{"formula": "CaNi2Cu2Si", "sg": "Cmmm", "xc": "DFT-r2SCAN", "density [g/cm³]": 6.12, "energy above competing phases [meV/atom]": 44, "cohesive energy [eV/atom]": 4.30, "states at Fermi level [per eV per atom]": 0.52}
{"formula": "orthorhombic CsInBiSb₃ (cesium indium bismuth antimonide)", "sg": "Pnma, #62", "xc": "r²SCAN+rVV10", "net magnetic moment [μB/atom]": 0.00}
{"formula": "tetragonal ZnBe₃Se₄ (zinc beryllium selenide)", "sg": "I-42m, #121", "xc": "DFT-r2SCAN", "electronic permittivity by r2SCAN": 5.79}
{"formula": "La6AgIn3Te14", "sg": "P3", "case": "temperature: 300", "xc": "DFT-r2SCAN", "lattice thermal conductivity in its best direction at 300 K by the Boltzmann equation in r2SCAN [W/(m K)]": 0.53, "mean lattice thermal conductivity with one isotope of each element at 300 K by the Boltzmann equation in r2SCAN [W/(m K)]": 0.50, "share of the heat-carrying phonons' scattering that is by four-phonon collisions at 300 K by the Boltzmann equation in r2SCAN [%]": 9.2, "free path beyond which half of the heat is carried at 300 K by the Boltzmann equation in r2SCAN [nm]": 32.6, "lattice thermal conductivity along a at 300 K by the Boltzmann equation in r2SCAN [W/(m K)]": 0.53, "lattice thermal conductivity along b at 300 K by the Boltzmann equation in r2SCAN [W/(m K)]": 0.53}
{"formula": "HfTaCP", "sg": "Pnnm", "xc": "DFT-PBEsol", "volume [Å³/atom]": 13.9}
{"formula": "tetragonal Ca1 N2 Si1", "sg": "I-42d, #122", "case": "gap: G0W0", "xc": "MPB, on r²SCAN with the gap of G0W0@r²SCAN", "shortest wavelength at which a waveguide's dispersion is anomalous [nm]": 536}
{"formula": "hexagonal N4 P2 Pb1", "sg": "P6₃, #173", "xc": "DFT-r2SCAN", "volume [Å³/atom]": 12.5}
{"formula": "MgZnSi2P4", "sg": "P2221", "xc": "an optimally tuned hybrid (PBE-based, with a spin-orbit correction)", "calculated excess of the least direct gap over the band gap, by the optimally tuned hybrid [eV]": 0.00}
{"formula": "tetragonal Si1 Te2", "sg": "I-42d, #122", "xc": "DFT-HSE06", "calculated band gap [eV]": 1.56}
{"formula": "tetragonal Na-In-Pb compound NaInPb₂", "sg": "P4/mmm, #123", "case": "(221) slab", "xc": "DFT-r2SCAN", "work function [eV]": 3.54}
{"formula": "orthorhombic Co-Be-Al compound CoBe₂Al₄", "sg": "Cmcm, #63", "xc": "DFT-r2SCAN", "bulk modulus [GPa]": 117}
{"formula": "orthorhombic Al1 Cu1 Se1 Te1", "sg": "I2₁2₁2₁, #24", "case": "carriers: electrons", "xc": "PBEsol, with the gap widened to HSE06's", "electronic permittivity with the gap widened to HSE06's": 7.5, "static permittivity with the gap widened to HSE06's": 9.3}